First-principles data

2H-WS$_{2}$ (space group P6$_{3}$/mmc, No. 194), titanium substitutional on tungsten (TiW), overall spin moment 1 μB when the defect charge is -1, 0 μB when it is -2 / DD-r2SCAN (remark: an unsure charge correction) / offset ΔQ of the potential energy curve minima for charge states -1 and -2: 0.67 amu^½ Å / ΔR$_{max}$ between charge states -1 and -2: 0.02 angstrom